DFT results

crystal & case & method & Hirshfeld charge of the ruthenium atom [e] & Hirshfeld charge on each acetylacetonato ligand [e] & Hirshfeld charge on the 1,5-cyclooctadiene ligand [e] & Hirshfeld spin population ρ_spin(Ru) & Hirshfeld spin population on each acetylacetonato ligand & Hirshfeld spin population on the 1,5-cyclooctadiene ligand \\
\hline
gaseous Ru(acac)2(cod)⁺ & doublet, cation of: bis(acetylacetonato)(1,5-cyclooctadiene)ruthenium & ωB97X-D3(BJ) & 0.61 & 0.02 & 0.35 & 0.75 & 0.12 & 0.02 \\